DFT results

At the RPBE at r2SCAN's lattice level, a pair made of a vacant boron site and a silicon-on-boron substitution in cubic BN (boron nitride) (space group F-43m, no. 216) (charge 0, Cs symmetry, atom: the defect's Si, with 4 N as neighbours) shows an Einstein frequency along the stiffest axis (all other atoms fixed) of 713 cm^-1. According to r2SCAN meta-GGA, a pair made of a chlorine-on-carbon substitution and a boron-on-silicon substitution in 4H-carborundum (space group P63mc, no. 186) (4H polytype, charge -1, C1 symmetry, atom: the defect's B, with 3 C as neighbours) has an Einstein frequency along the stiffest axis (all other atoms fixed) of 740 cm^-1, an Einstein wavenumber along the intermediate principal axis (all other atoms fixed) of 731 cm^-1 and an Einstein wavenumber along the softest principal axis (all other atoms fixed) of 529 cm^-1.